First-principles data

HfAg3S4 in P-43m, Sc substituting for Hf, 1 in 4 by MACE-MPA-0 (machine-learned potential) → substitution energy E_sub 0.86 eV